DFT results

We ran HSE06 ΔSCF on r²SCAN+rVV10 geometries on a surface Mg atom (bonded to 5 O; 2.2 Å below the adsorbate-free surface's top heavy atom) beside intact adsorbed ZrCl4 on bare MgO(100) (coverage 0.71 per nm²) (remark: its lab check passed, but had no case like this; its calibration, in a metal, may not carry over; a bond of the surface opens) and found that its core-level Mg 2p3/2 binding energy (from the vacuum level of the adsorbate-free surface, calibrated to one measured line) is 53.64 eV.